r²SCAN run on rhombohedral SrHgSe2 (R-3m) finished: calculated smallest direct gap = 2.50 eV
HSE06 run on KLaMg4P4 (P2/c) finished: calculated smallest direct gap = 1.87 eV
r²SCAN+U run on tetragonal W2MoO6 (P4_2/mnm) finished: calculated smallest direct gap = 0.53 eV
r²SCAN run on rhombohedral Ba3N2 (R-3c) finished: calculated smallest direct gap = 0.37 eV
r²SCAN run on natalyite (NaVSi2O6) finished: calculated smallest direct gap = 1.07 eV
r²SCAN0 run on orthorhombic Li2BeF4 (Pbam) finished: calculated smallest direct gap = 12.70 eV, volumetric mass density = 2.99 g/cm^3, energy relative to the most stable decomposition products = 146 meV per atom
HSE06 run on tetragonal Tl5Te2Cl (I4/mcm) finished: calculated smallest direct gap = 0.24 eV
HSE06 run on orthorhombic Cs3SeI (Pnma) finished: calculated smallest direct gap = 2.11 eV